Calculated properties

HSE gives cadmium tin chloride (CdSnCl₆) (space group P312) a theoretical band-gap energy of 2.8 eV.
HSE gives Bi8Te3 (space group R-3m) (at 6 GPa) a theoretical band-gap energy of 0.0 eV.
HSE predicts that the Ag-Sn compound Ag₄Sn (space group C2/m) (biaxially strained by +1.2% in the (100) plane) (remark: doubtful) has a D(E) averaged from about 0.2 eV below to about 0.2 eV above EF of 0.214 states/eV per atom.
r²SCAN predicts that Ca₄La₄Sb₃As (space group Amm2) has a D(E) averaged from about 0.4 eV below to about 0.4 eV above EF of 0.571 states/eV per atom.
MACE-MPA-0 (machine-learned potential) predicts that VO₂(R) (+0.75% shear, axes [110] and [001]) has a strain energy of 0.155 meV atom⁻¹ and a stress in shear of 0.640 GPa.
r²SCAN gives ordered In₀.₅Al₀.₅Sb (space group P-4m2) (at a pressure of 2 GPa) a hole conductivity effective mass (directional harmonic mean) of 0.144 m_0.
PET-OMAD-S (machine-learned potential) predicts that IrPt (space group Pm-3m) has a ΔEf of 0.4 eV atom⁻¹.
optB88-vdW gives cobalt zirconium nitride (CoZr₄N₅) (space group I4/m) (remark: not the ground state) a D(E) averaged from about 0.2 eV below to about 0.2 eV above EF of 0.262 states/eV per atom, a spin polarization near EF of -4.79 % and a largest atomic spin magnetic moment of 2.014 Bohr magnetons.
rev-vdW-DF2 predicts that the Ba-Sn compound BaSn₅ (space group P6/mmm) has a ΔEf of -0.3 eV atom⁻¹.
LDA gives orthorhombic HgO (biaxially strained by -2.4% in the (010) plane) (remark: doubtful: it relaxed to a cell whose proportions differ from the given one's by over 8%) a hole conductivity effective mass (directional harmonic mean) of 0.678 m_0, a strain energy of 11.81 meV atom⁻¹ and a mean in-plane stress (negative in compression) of -5.983 GPa.
GGA-PBEsol gives BaGe₃Te₄ (space group Pm) (biaxially strained by -0.75% in the (100) plane) (remark: doubtful: it relaxed to a cell whose proportions differ from the given one's by over 8%) a mean atomic volume of 30 A^3/atom.
r²SCAN gives Tl5Br4I (space group C2/m) (+1.5% biaxial strain in the (001) plane) a theoretical band-gap energy of 2.4 eV.